Calculated properties

| Formula | Symmetry | Case | Method | Remark | Result |
|---|---|---|---|---|---|
| tetragonal Pt2Ru4NbTa | I4/mmm, #139 | - | SevenNet-0 (machine-learned potential) | - | K0 287 GPa |
| orthorhombic BeHF | I2_12_12_1, #24 | biaxially strained by -2% in the (100) plane | GGA-PBEsol | - | static k value 3.7 |
| monoclinic Li4RbCsCl6 | C2/m, #12 | - | SOGGA | - | average ε∞ 2.740; polarization-averaged long-wavelength refractive index 1.655 |
| NiO | P42/mmc | - | HSE | - | lowest q = 0 optical phonon frequency ν_opt (minus sign if imaginary) 236.9 cm-1 |
| L10 PdAu | - | - | r²SCAN | - | calculated density 15.47 g/cc; average nearest-neighbor distance 2.766 Å; a-axis length 3.205 Å; unit-cell parameter c 3.171 Å; Pd-site bond length averaged over the 12 nearest neighbours 2.906 Å |
| rhombohedral YInSc2N4 | R-3m, #166 | - | GGA-PBEsol | - | lowest q = 0 optical phonon frequency ν_opt (minus sign if imaginary) 95.74 cm-1; average ε∞ 10.24; linear CTE α_avg (300 K) 8.898 ppm/°C; linear thermal expansion coefficient perpendicular to the c axis at room temperature 8.993 ppm/°C; αc at room temperature 8.709 ppm/°C; macroscopic Grüneisen parameter at room temperature 1.887 |
| trigonal CrAu2O2 | P-3m1, #164 | - | r²SCAN | without LO-TO splitting | highest optical phonon frequency at Γ 576 cm-1 |
| hexagonal Pd5Co | P-62m, #189 | - | r²SCAN | - | maximum site-projected spin moment 2.423 Bohr magnetons |
| Hg5S2Se2Te | R3m | - | GGA-PBEsol | - | K0 51 GPa |
| orthorhombic titanium orthosilicate | Cmmm, #65 | under 15 GPa | PET-OMAD-S (machine-learned potential) | - | directionally averaged lattice thermal conductivity κL at room temperature 40.16 W m-1 K-1; orientation-averaged phonon thermal conductivity at room temperature for isotopically pure material 40.71 W m-1 K-1 |
| monoclinic GaAl3Se6 | Cm, #8 | - | GGA-PBEsol | - | longitudinal sound speed in the polycrystalline material 3.463 km s⁻¹; S-wave velocity of the polycrystalline material 1.987 km s⁻¹; θD from elastic constants 218.3 K |
| tetragonal CuYOSe | P4/nmm, #129 | - | MS-PBEl | - | ΔEf -1.97 eV atom⁻¹ |